Calculated properties

compound, symmetry, functional, result
orthorhombic ordered Cs₀.₇₅Rb₀.₂₅Au, Pmmm, r2SCAN, mean net atomic charge of Cs from Bader analysis 0.76 e; mean net atomic charge of Rb from Bader analysis 0.79 e; mean net atomic charge of Au from Bader analysis -0.77 e
rhombohedral Li₂YAtO₆, R3̄, r2SCAN, mean net atomic charge of Li from Bader analysis 0.90 e; mean net atomic charge of Y from Bader analysis 2.32 e; mean net atomic charge of At from Bader analysis 3.38 e; mean net atomic charge of O from Bader analysis -1.25 e
BiPdIn2S6, P21/m, r²SCAN+rVV10, mean net atomic charge of Bi from Bader analysis 1.35 e; mean net atomic charge of Pd from Bader analysis 0.51 e; mean net atomic charge of In from Bader analysis 1.42 e; mean net atomic charge of S from Bader analysis -0.78 e
tetragonal Ca₂Au₄ZnGa₃, P4̄m2, r2SCAN, mean net atomic charge of Ca from Bader analysis 1.47 e; mean net atomic charge of Au from Bader analysis -1.08 e; mean net atomic charge of Zn from Bader analysis 0.32 e; mean net atomic charge of Ga from Bader analysis 0.35 e